First-principles data

## BaSrBiVO6 (R3)
LC-ωPBE results
mean atomic volume: 15.0 Å³ per atom

## Ca2AlNbO6 (I4/m), on the lattice of Sr2AlNbO6
HSE results
theoretical lowest direct bandgap: 4.811 eV

## LaBiO2S (I4mm)
LDA results
m_e*: 0.33 m₀

## Ti6Mn3TlCd2 (Cmmm)
HSE results
theoretical energy gap: 0.00 eV

## ordered Mg0.4Cd0.2Zn0.4O (R-3m), +1.5% uniaxial strain along [1-100], other dimensions held
GGA-PBEsol results
elastic strain energy: 1.735 meV atom⁻¹
uniaxial stress σ (positive in tension): 3.941 GPa

## In3Al2As3Sb2 (R3m)
GGA-PBEsol results
mean atomic volume: 28.5 Å³ per atom

## beta-As2Te3 (R-3m)
HSE06+D3(BJ) results
theoretical energy gap: 0.25 eV
measured: As2Te3 (C2/m): band gap = 1.0 eV (298 K)

## BaCa3Zn4Ge4 (C2/m)
GGA-PBEsol results
mean atomic volume: 22.5 Å³ per atom

## Sc2S2Te (R3m)
r2SCAN+rVV10 results
minimum optical phonon frequency ω_min at the Γ point (imaginary modes negative): 71.66 cm^-1

## V6CuNi (Pm-3)
PET-OMat-S (machine-learned potential) results
mean atomic volume: 12.8 Å³ per atom

## Hf3VP4 (P3m1)
r²SCAN results
remark: without LO-TO splitting
highest-frequency Γ mode without LO–TO splitting: 380 cm^-1

## 1:2 ordered perovskite Ba3CaTa2O9
MACE-MPA-0 (machine-learned potential) results
formation energy per atom: -3.20 eV atom⁻¹

## fluorite-type PtGa2 (Fm-3m), -1% uniaxial strain along [001]
HSE results
minimum optical phonon frequency ω_min at the Γ point (imaginary modes negative): 162.8 cm^-1

## Sr2AuBiO6 (C2/m)
r²SCAN results
formation energy per atom: -1.74 eV atom⁻¹

## SnSi6C (Pm), -2.25% biaxial strain in the (100) plane
r²SCAN results
mean atomic volume: 17.9 Å³ per atom

## ReFeCo (P3m1)
WC results
mean atomic volume: 12.2 Å³ per atom

## AgSrCO3F (P-6m2)
r²SCAN results
formation energy per atom: -2.02 eV atom⁻¹

## Y3Si2N3O4 (I-4m2)
MACE-MPA-0 (machine-learned potential) results
remark: without LO-TO splitting
highest-frequency Γ mode without LO–TO splitting: 953 cm^-1

## In5P2As2Sb (Imm2)
r2SCAN0+SOC results
theoretical energy gap: 1.09 eV

## Zn6S3TeSe2 (C2)
PET-OMat-S (machine-learned potential) results
B_0: 58 GPa

## Rb2PbCl6 (P-3m1)
HISS+SOC results
theoretical energy gap: 3.29 eV

## Ba4BiCl5 (Immm)
DD-PBE0 results
theoretical energy gap: 2.48 eV

## ScPdAs (F-43m)
EV93 results
m_e*: 0.85 m₀

## ZnIn2SiN4 (I-42m)
M06 results
theoretical energy gap: 2.78 eV

## Cr3WSb8 (P422)
GGA-PBEsol results
minimum optical phonon frequency ω_min at the Γ point (imaginary modes negative): 63.80 cm^-1

## ZnAl4As4S (R3m)
r²SCAN results
remark: without LO-TO splitting
highest-frequency Γ mode without LO–TO splitting: 452 cm^-1

## LiAlS2 (P-3m1)
r²SCAN results
formation energy per atom: -1.43 eV atom⁻¹

## ordered Cd0.5Hg0.5Se0.5Te0.5 (Pmm2)
GGA-PBEsol results
remark: without LO-TO splitting
highest-frequency Γ mode without LO–TO splitting: 170 cm^-1

## SbAs2P9 (P1)
LDA results
remark: doubtful: it includes the strain energy of another functional's geometry
mixing enthalpy with respect to Pm AsP3 and Pm SbP3: 4.719 meV atom⁻¹

## CePdBi (P6_3/mmc)
PET-OMat-S (machine-learned potential) results
remark: without LO-TO splitting
highest-frequency Γ mode without LO–TO splitting: 157 cm^-1

## Co2SbAsS2 (P2_1)
GGA-PBEsol results
B_0: 146 GPa

## ScGa5N6 (P3m1), on the lattice of ScAl5N6
r²SCAN results
⟨d_NN⟩: 1.914 angstrom
average Ga-site bond length (4 nearest neighbors): 1.915 angstrom